1. Nd<sub>2</sub>CF<sub>2</sub> [P-3m1]: HSE06 (remark: 4f levels left out) calculated smallest direct gap 1.62 eV
2. LiAg6Cd [P4/mmm]: r2SCAN enthalpy of formation -0.08 eV/atom
3. Cd3Te2S [Imm2]: r2SCAN+rVV10 enthalpy of formation -0.59 eV/atom
4. SnO<sub>2</sub> [Pbcn], temperature: 300, mass of: Sn, mass: 75.4: Boltzmann equation in PET-OMat, on a structure that the potential relaxed and DFT didn't, with Sn's mass set to 75.4 proportion of lattice thermal conductivity due to intermode tunnelling at room temperature (Boltzmann transport, ML interatomic potential, modified mass for one element) 1.34 %, four-phonon scattering fraction for heat-carrying phonons at room temperature (BTE, MLIP, one element's mass changed) 2.8 %, Λ<sub>50</sub> at room temperature (phonon BTE, MLIP, mass of one element changed) 72.4 nm, a-axis phonon thermal conductivity κ<sub>ph</sub> at room temperature (Boltzmann transport, machine-learned force field, one element's mass artificially changed) 23.85 W m-1 K-1, b-axis lattice thermal conductivity κ<sub>lat</sub> at room temperature with mass substitution on one element (machine-learned interatomic potential, phonon BTE) 21.71 W m-1 K-1, lattice thermal conductivity along the c axis at room temperature (BTE, machine-learning potential) with the atomic mass of one element changed 25.44 W m-1 K-1
5. Li<sub>3</sub>ErI<sub>6</sub> [C2]: r2SCAN, of the electrons alone, at long wavelengths refractive index anisotropy (Δn) 0.051, n 1.995
6. Zr<sub>3</sub>PbO [Cmcm]: r2SCAN mass per unit volume 8.84 g/cm^3, decomposition energy (negative if stable) 119 meV/atom, atomization energy per atom 5.79 eV/atom, density of states at the Fermi energy 0.70 per eV per atom
7. KTbTe<sub>4</sub> [P4/nbm]: HSE06 mean atomic volume 34.4 Å³ per atom
8. Al<sub>2</sub>Se<sub>3</sub> [Cc]: Boltzmann equation in r2SCAN coherence fraction κ<sub>C</sub>/(κ<sub>P</sub> + κ<sub>C</sub>) at room temperature from r2SCAN BTE calculations 1.59 %, ratio of the largest to the smallest principal lattice thermal conductivity at room temperature calculated with r2SCAN 1.67, r2SCAN phonon thermal conductivity κ<sub>ph</sub> in the direction of poorest heat conduction at room temperature 4.18 W m-1 K-1, average frequency-normalised phonon broadening at room temperature at the r2SCAN level 0.9 %, orientation-averaged phonon thermal conductivity at room temperature from r²SCAN Boltzmann transport calculations 5.19 W m-1 K-1
9. Pd<sub>2</sub>Se<sub>3</sub> [Pmmn]: optB86b-vdW calculated bandgap 0.00 eV
10. Sr<sub>2</sub>ZnAl<sub>7</sub> [P4mm]: PBEsol ρ(300 K) 16.7 μΩ cm
11. Cr3Si-type Zr<sub>3</sub>Hg: Ziman's formula (on r2SCAN's electron-phonon coupling, with PBEsol's spin-orbit correction) relative increase in electron-phonon resistivity with temperature at room temperature in r²SCAN (spin-orbit correction included, if any) 0.357 % per K
12. Zr3TiN4 [R-3m]: r2SCAN, with independent particles imaginary part of the film's refractive index at 365 nm 0.61, refractive index n of the film at 365 nm 1.39
13. Ba<sub>4</sub>TiO<sub>6</sub> [R-3c]: r2SCAN enthalpy of formation -3.03 eV/atom
14. L-Mg<sub>2</sub>NF: HSE06 calculated bandgap 3.67 eV
15. NaAl<sub>5</sub>Ti<sub>2</sub>O<sub>12</sub> [Pbam], temperature: 300, mass of: Na, mass: 2.0: Boltzmann equation in r2SCAN, with Na's mass set to 2 average lattice thermal conductivity at room temperature (BTE, r2SCAN) with the atomic mass of one element changed 12.07 W m-1 K-1, largest principal value of the r2SCAN BTE lattice thermal conductivity tensor at room temperature with the mass of one element artificially altered 23.54 W m-1 K-1, smallest principal component of the lattice thermal conductivity tensor at room temperature from the Boltzmann transport equation with r²SCAN and a modified mass for one element 5.45 W m-1 K-1, ratio of κ<sub>ph</sub> along the most conductive direction to that along the least conductive at room temperature with one element assigned a different mass (Boltzmann transport, r²SCAN meta-GGA) 4.32, orientationally averaged lattice thermal conductivity κ<sub>l</sub> at room temperature with monoisotopic elements and mass substitution on one species (Peierls–Boltzmann equation, r2SCAN) 12.17 W m-1 K-1, r²SCAN BTE mode-averaged phonon linewidth normalized by frequency at room temperature with mass substitution on one element 1.58 %
16. HfZrO [P2<sub>1</sub>/c], (010) face: r2SCAN E<sub>vac</sub> − E<sub>F</sub> 4.12 eV